1. bixbyite indium oxide, carbon interstitial migration, 4+ charge state: RPA+ on r2SCAN's orbitals (remark: this method missed its lab check) barrier to long-range migration in 3D 1.79 eV